Computed values

compound & symmetry & system & method & remark & result \\
\hline
hexagonal zinc sulphide (ZnS) & P6_3/mmc & - & DFT-PBEsol & - & energy relative to the P63mc (form 1) phase 293.3 meV per atom \\
orthorhombic In1 N3 Sc1 Y1 & Imm2 & - & WC & doubtful: it includes the strain energy of another functional's geometry & E_f -1.47 eV/atom \\
trigonal Mo1 N2 Nb1 & P-3m1 & -1% uniaxial strain along [0001] & PET-OMat-S (machine-learned potential) & - & strain energy E_s 1.804 meV per atom; uniaxial stress (tension positive) -5.492 GPa \\
trigonal H4 Mg3 Se5 & P-3m1 & at 2 GPa & hybrid DFT (HSE06) & - & calculated bandgap energy 3.38 eV \\
orthorhombic Al2 As1 P1 & Pmn2_1 & - & revPBE & - & calculated bandgap energy 1.40 eV \\
ReWS4 & P-6m2 & - & DFT-PBE & - & calculated bandgap energy 0.00 eV \\
HfTiSe4 & - & sheet & AM05 & - & calculated bandgap energy 0.00 eV \\
tetragonal Nb1 O6 Sr2 Ti1 & P4/mmm & -1.5% biaxial strain in the (110) plane & DFT-PBEsol & - & lattice parameter along the a axis 3.957 angstrom; c lattice constant 7.797 angstrom; mass per unit volume 5.606 g/cm³; average nearest-neighbor distance 2.107 angstrom; shortest bond length from O to its first coordination sphere 1.932 angstrom; maximum distance from O to its first-shell neighbors 1.978 angstrom \\
trigonal Al1 In1 P2 & P3m1 & +2% uniaxial strain along [1-100] & GFN1-xTB (tight binding) & - & volume 24.2 Å^3/atom \\
monoclinic Bi2 In2 Ni3 & C2/m & -2.4% biaxial strain in the (010) plane & DFT-PBE & - & calculated bandgap energy 0.00 eV \\
tantalum disulfide (TaS2) & - & two-dimensional (2D) nanosheet & DFT-PBE & - & workfunction 6.02 eV \\
tetragonal LAO (LaAlO3) & I4/mcm & +3% uniaxial strain along [001], other dimensions held & PET-MAD-S 1.6 (machine-learned potential) & - & strain energy E_s 8.487 meV per atom; uniaxial stress (tension positive) 8.119 GPa \\